Computed values

In2AlGaO6 (Cm); HSE06@PBE; calculated direct band gap: 3.020 eV
LuAlO3 (C2/m), on the lattice of InAlO3; HSE06@PBE; calculated direct band gap: 6.223 eV